DFT results

harmonic transition-state theory on r²SCAN+rVV10//rev-vdW-DF2 run on surface reaction H₂O_ads → OH_ads + H_ads on Rh(211) with 2.8 × 10¹⁴ cm⁻² of preadsorbed CH₂CHCH₂, 1.07 nm² of surface per periodic cell (remark: the same calculation in rev-vdW-DF2 missed its lab check on clean surfaces' barriers; the slab's lower magnetic state isn't used) finished: log10(k_f/s⁻¹) at 200 °C = 6.0, log10(k_f/s⁻¹) at 300 °C = 7.1, log10(k_f/s⁻¹) at 400 °C = 7.9, log10 of the reverse reaction rate per site in s⁻¹ at unit coverages and 300 °C = 4.4
harmonic transition-state theory on optB88-vdW//rev-vdW-DF2 run on loss of an H atom from surface-bound Mo((CH₃)₃CN)2(N(CH₃)₂)2, leaving Mo((CH₃)₃CN)2(CH₃NCH₂)(N(CH₃)₂)* and H* on Mo(110) with a 24.0 B/nm² precoverage, 1.75 nm² of surface per periodic cell (remark: the same calculation in rev-vdW-DF2 missed its lab check on clean surfaces' barriers; the search may have missed a lower arrangement of the layer) finished: log10(k_f/s⁻¹) at 200 °C = 5.6, log10(k_f/s⁻¹) at 300 °C = 7.1, log10(k_f/s⁻¹) at 400 °C = 8.1
harmonic transition-state theory on optB88-vdW//rev-vdW-DF2 run on dissociation of adsorbed AlCl₃ into AlCl₂* and Cl* on the Al/Ni-terminated (110) surface of NiAl at an EtCp precoverage of 3.0 nm⁻², 1.64 nm² of surface per periodic cell (remark: the same calculation in rev-vdW-DF2 missed its lab check on clean surfaces' barriers; may be too fast, as any rise to the separated fragments isn't counted) finished: log10(k_f/s⁻¹) at 200 °C = 7.0, log10(k_f/s⁻¹) at 300 °C = 8.0, log10(k_f/s⁻¹) at 400 °C = 8.7